* Ba2ZnB6O12 in #2: DFT-HSE06 calculated minimum direct band gap 6.27 eV, calculated E_gap with SO coupling 6.03 eV